Simulation summary

compound, case, functional, remark, initial-state O 1s binding-energy shift (relative to its element's mean in the defect-free film) [eV], initial-state O 1s binding-energy shift (relative to the same atom without the defect) [eV]
amorphous InGaZnO4 generated with a cooling rate of 3 K/ps, "O atom (bonded to 2 In and 1 Zn; to 2 In, 1 Ga and 1 Zn without the defect; 2.95 Å from the defect) at an O vacancy holding one H (charge -1; as H on metal; the missing O was bonded to 2 In, 1 Ga and 1 Zn; nearest metals In at 1.3 Å, In at 2.1 Å, Ga at 2.3 Å, Zn at 2.7 Å and Ga at 3.4 Å)", r²SCAN, "not checked against measurements; a learned potential made the glass; metals trap two of the electrons, and in HSE06 such forms are almost never as stable as charge +1; without the cell's charged background, about 0.2 eV higher per unit of positive charge; with the core hole its sign may differ", -0.90, -0.39